DFT results

formula  space group  case  method  remark  result
Sn4S5Te3  Cm  neutral S vacancy (site 2 of 4), 24-atom cell  DFT-PBEsol  -  electronic density of states near the Fermi level (within about 0.4 eV) 0.284 states/eV per atom
FeCo2Ni  P4/mmm  Zn substituting for Fe, 25% Zn  AM05  -  electronic density of states near the Fermi level (within about 0.4 eV) 1.105 states/eV per atom; spin polarization near E_F -48.13 %; M_tot per cell 21.87 μ_B; largest single-site spin moment (m_max) 2.512 μ_B
MoTaS2Se2  P3m1, no. 156  substitutional As impurity at the S site (next to 3 Ta), site fraction 1/8  DFT-PBE  -  electronic density of states near the Fermi level (within about 0.4 eV) 0.370 states/eV per atom
CoAgAs4  R-3m  -  DFT-PBE  -  electronic density of states near the Fermi level (within about 0.4 eV) 0.475 states/eV per atom
ScNbSi  Fmmm, no. 69  substitutional Al impurity at the Si site, with 12.5% aluminum  DFT-PBEsol  -  electronic density of states near the Fermi level (within about 0.4 eV) 0.681 states/eV per atom
NbCu2  Fd-3m  Pt substituting for Cu, 1 in 16  DFT-PBEsol  -  electronic density of states near the Fermi level (within about 0.4 eV) 1.234 states/eV per atom
C15 MgZn2  -  -  DFT (LDA)  doubtful  electronic density of states near the Fermi level (within about 0.4 eV) 0.227 states/eV per atom
TiTaNbC3  Imm2  neutral C vacancy (site 2 of 3), 30-atom cell  DFT-r2SCAN  -  electronic density of states near the Fermi level (within about 0.4 eV) 0.292 states/eV per atom
CoNiSi4  R-3m  neutral Si-on-Ni antisite, 24-atom cell  WC  -  electronic density of states near the Fermi level (within about 0.4 eV) 0.259 states/eV per atom
CaCuP  P63/mmc, no. 194  substitutional Si impurity at the P site, site fraction 1/8  DFT-PBEsol  doubtful  electronic density of states near the Fermi level (within about 0.4 eV) 0.146 states/eV per atom
HfTaTe4  -  substitutional Sc impurity at the Hf site in a sheet, with 25% scandium  DFT-PBEsol  -  electronic density of states near the Fermi level (within about 0.4 eV) 0.425 states/eV per atom
AgCu2Sn  P-6m2  -  DFT-r2SCAN  -  electronic density of states near the Fermi level (within about 0.4 eV) 0.403 states/eV per atom
breithauptite (NiSb)  P63/mmc  -  r²SCAN+rVV10  -  electronic density of states near the Fermi level (within about 0.4 eV) 0.474 states/eV per atom
InGaNAs  Pmm2, no. 25  -  DFT-PBE  -  electronic density of states near the Fermi level (within about 0.4 eV) 0.248 states/eV per atom
CoNi3Si8  C2/m, no. 12  substitutional Zn impurity at the Ni site (site 2 of 2), site fraction 1/9  rSCAN  -  electronic density of states near the Fermi level (within about 0.4 eV) 0.231 states/eV per atom
Si3C  P3m1, no. 156  -  GFN1-xTB (tight binding)  -  electronic density of states near the Fermi level (within about 0.4 eV) 0.112 states/eV per atom
C15 CaIr2  -  substitutional Pt impurity at the Ir site, site fraction 1/16  DFT-PBE  -  electronic density of states near the Fermi level (within about 0.4 eV) 0.832 states/eV per atom
Ta2WMoN4  P-6m2, no. 187  neutral W vacancy, 32-atom supercell  DFT (LDA)  -  electronic density of states near the Fermi level (within about 0.4 eV) 0.368 states/eV per atom
Li2Ga2AlGe  P1, no. 1  substitutional Pb impurity at the Ga site (site 3 of 4), site fraction 1/8  DFT-PBEsol  -  electronic density of states near the Fermi level (within about 0.4 eV) 0.221 states/eV per atom
fluorite-type nickel disilicide  -  -  DFT-r2SCAN  -  electronic density of states near the Fermi level (within about 0.4 eV) 0.264 states/eV per atom
InAlNSb  R3m, no. 160  -  DFT-PBE  doubtful  electronic density of states near the Fermi level (within about 0.4 eV) 0.246 states/eV per atom
SrCa2Cu3O6  P2/m, no. 10  substitutional Cl impurity at the O site (site 1 of 2), site fraction 1/12  DFT-PBEsol  -  electronic density of states near the Fermi level (within about 0.4 eV) 0.176 states/eV per atom
MoB-type tungsten monoboride  -  (110)-oriented surface, 6.6-Å-thick slab  DFT-PBEsol  -  electronic density of states near the Fermi level (within about 0.4 eV) 0.438 states/eV per atom
LiIn  Pm-3m, no. 221  -  DFT (LDA)  -  electronic density of states near the Fermi level (within about 0.4 eV) 0.306 states/eV per atom